Calculated properties

compound, symmetry, case, functional, result
(0 1 0)-oriented InAl4P3As2 surface, "Cm, no. 8", 8.0 Å thick, PBE+D3(BJ), calculated VBM–CBM gap 1.33 eV
InGa3As3P, Amm2, -, GFN1-xTB (tight binding), volume per atom 24.0 Å3/atom
BN, P-6m2, "sheet, 1 layer", LDA, IP 6.15 eV
NaLaZr2O6, Imm2, -, r2SCAN, lattice parameter along the a axis 5.807 angstrom; length of lattice vector b 8.095 angstrom; lattice parameter c 5.752 angstrom
TiMo2, Fmmm, -, EAM (force field), volume per atom 16.2 Å3/atom
TiPtSe3Te, -, 2D sheet, PBE, ΔHf -0.67 eV/atom
HfSSe, "P3m1, no. 156", "2D sheet, 1-layer slab", PBE0@PBE, calculated minimum direct band gap 3.283 eV
PtNiSi, F-43m, -, PBEsol, ΔHf -0.63 eV/atom